DFT results

Within r²SCAN, Ba2Sr3Ta2Nb2O15 (P3m1, No. 156) is found to have a volume of 14 Å³ per atom.

A freestanding sheet of GeIn2Te4 (R3m, No. 160) (2-layer) was studied in LDA, where its density of states within about 0.2 eV of the Fermi level equals 0.245 states/eV per atom.

Rhodium-site platinum (4-fold site) in MgRh6As4 (P-6m2, No. 187) (1 in every 18 substituted) was studied in r²SCAN, where its substitution energy equals 0.4 eV.

Within LAK, a neutral Ti-on-Sn antisite in Ti2CSn MAX phase (P63/mmc) (32-atom cell) is found to have a density of states within about 0.4 eV of the Fermi level of 0.481 states/eV per atom.

Within PET-MAD-S 1.6 (machine-learned potential), C14 Mg2Y(10-10) surface (P63/mmc, No. 194) (5.2 Å thick film) is found to have a surface energy of 1.0 J/m².

Mn2SiGe(100) surface (P21, No. 4) (13.9 Å thick film) was studied in PET-OMat-S (machine-learned potential), where its surface energy equals 1.4 J/m².

Cu3Si (I4/mmm, No. 139) was studied in PBEsol, where its lattice constant a equals 3.588 Å, its lattice constant c equals 7.132 Å, its density equals 7.910 g/cm³, its mean distance to the nearest neighbour equals 2.529 Å and its shortest distance between two atoms equals 2.529 Å.

A (11-20) film of GaAlAs2 (about 10 Å thick ({110} on the underlying cubic axes), with P for the outermost As) was studied in PBEsol+D3, where its calculated band gap equals 0.8 eV.

MgZn2-type HfAl2(10-10) surface (4.5 Å thick film) was studied in PBEsol, where its work function equals 3.9 eV.

Within HSE06, In2BrI(010) surface (Amm2, No. 38) (9.3 Å thick film) is found to have a calculated band gap of 1.8 eV.

The (110) surface of B2 TiRu (Pm-3m) (13.1 Å film) was studied in PBEsol, where its work function equals 4.6 eV.

Within PBEsol, PtCu2 (P21/m, No. 11) is found to have a formation energy of -0.1 eV per atom.

Within MACE-MPA-0 (machine-learned potential), Hf4Zr4SiCN6 (P2/m) is found to have a bulk modulus of 225 GPa.

GaAlP2(100) surface (P-4m2, No. 115) (17.5 Å thick film) was studied in PBEsol, where its electron affinity equals 4.5 eV.

Within PBEsol, Al6P3Sb2As(100) surface (C2, No. 5) (12.3 Å thick film) is found to have an electron affinity of 4.3 eV.

Within PBE, the (100) surface of Mg2CaSn2S5 (I4/mmm) (8.0 Å film) is found to have a mean distance to the nearest neighbour of 2.591 Å, a distance between the film's outermost nuclei of 7.078 Å and a shortest distance between two atoms of 2.438 Å.